Simulation summary

## Hf6GeAs2 (space group P-62m), (10-10) surface, 12.4 Å film
DFT-PBEsol results
density of states N(E) averaged over approximately EF ± 0.2 eV: 0.778 states/eV per atom

## Pt1 Se4, Sb-on-Pt substitution (SbPt) in a sheet, sublattice concentration 1/4
r²SCAN+rVV10 results
E_vac − EF: 5.04 eV

## Ag2 Pt7 (space group #162), Pd-on-Pt substitution (PdPt) (next to 6 Ag and 6 Pt), sublattice concentration 1/21
HSE12s results
density of states N(E) averaged over approximately EF ± 0.4 eV: 0.713 states/eV per atom

## Au5Sb3 (space group Pmm2), P substituting for Sb (site 1 of 3), 1 in 12
DFT-HSE06 results
remark: doubtful
density of states N(E) averaged over approximately EF ± 0.4 eV: 0.269 states/eV per atom

## PbO2 (plumbic oxide) (space group #62), (100)-oriented surface, t_film = 4.1 Å
MACE-MPA-0 (machine-learned potential) results
surface energy: 0.48 J m⁻²

## Cs1 Gd1 Te4(100) slab (space group #125), t_film = 13.5 Å
HISS results
computed Eg: 1.60 eV

## In4 Ir1 Sc5(110) slab (space group #123), t_film = 6.7 Å
MACE-MPA-0 (machine-learned potential) results
surface energy: 1.04 J m⁻²

## LaPtNi2 (space group C2/m), neutral La vacancy (16-fold site), 36-atom cell, from the pure elements
MACE-MPA-0 (machine-learned potential) results
energy of formation: 1.94 eV

## wolframite-type magnesium molybdate, Si-on-Mg substitution (SiMg), 12.5% Si-doped
DFT-r2SCAN results
total spin magnetic moment of the cell: 2 μB
maximum spin magnetic moment on a single atom: 0.426 μB

## In1 Ru1 Zr6(10-10) slab (space group #148), t_film = 11.7 Å
DFT-r2SCAN results
mean NN distance: 2.746 angstrom
height difference between the highest and lowest nuclei in the film: 10.48 angstrom
shortest interatomic distance: 2.515 angstrom

## Hf1 O6 Pt1 Sr2 (space group #12), Bi-on-Hf substitution (BiHf), sublattice concentration 1/4
SCAN+rVV10 results
total spin magnetic moment of the cell: 1 μB
maximum spin magnetic moment on a single atom: 0.136 μB

## Cu3 Ga3 Se2 Te4 (space group #9), neutral antisite Te on the Se sublattice (TeSe) (site 2 of 2), cell size N_atoms = 24
DFT-HSE06 results
computed maximum gap around the Fermi energy: 1.231 eV
computed HOMO-LUMO gap: 1.231 eV